{"formula": "the reaction Rh(cyclo[CH2CHCHCHCHCH])(EtCp)* → Rh(EtCp)* + cyclo[CH2CHCHCHCHCH]* on Rh(111)", "xc": "rev-vdW-DF2", "remark": "an earlier saddle may be higher", "Rh–C distance in the transition state, breaking bond [angstrom]": 3.05, "magnitude of the imaginary vibrational wavenumber at the saddle point, slab kept rigid [cm^-1]": 58, "q_ads(TS), net Bader charge [e]": -0.17, "zero-point energy contribution to the forward activation barrier [eV]": 0.01}
{"formula": "the reaction Rh(CH2CCH2)* → Rh* + CH2CCH2* on Si-terminated MnP-type RhSi(011) (axes b < a < c)", "xc": "rev-vdW-DF2", "remark": "a much lower path may exist", "Rh–C distance in the transition state, breaking bond [angstrom]": 2.93, "magnitude of the imaginary vibrational wavenumber at the saddle point, slab kept rigid [cm^-1]": 83, "q_ads(TS), net Bader charge [e]": -1.38, "zero-point energy contribution to the forward activation barrier [eV]": -0.02}